DFT results

Calculations on SrHfO3 [P4/mbm] with PBEsol (remark: doubtful) yield a V/N of 13.5 Å³/atom.
Calculations on trigonal SrSiV$_2$O$_8$(10$\bar{1}$0) [No. 147] (film 13.8 angstroms in thickness) with HSE06 yield a mean nearest-neighbor separation of 1.731 angstrom, a z$_{max}$ − z$_{min}$ of the slab's atomic positions of 15.66 angstrom and a minimum interatomic distance of 1.554 angstrom.
Calculations on a neutral Ta vacancy (site 2 of 3) in triclinic Ta$_3$Nb$_2$TiC$_6$ [No. 1] (supercell size: 24 atoms, reference: pure elements) with HSE06 (remark: doubtful: it includes the strain energy of another functional's geometry) yield a defect formation energy of 5.32 eV.
Calculations on a neutral O vacancy (next to 1 Mn, 1 Sb and 1 Sn) in orthorhombic MnSn$_2$SbO$_8$ [No. 65] (supercell size: 24 atoms, reference: pure elements) with BLYP (remark: doubtful: it includes the strain energy of another functional's geometry) yield a defect formation energy of 2.00 eV.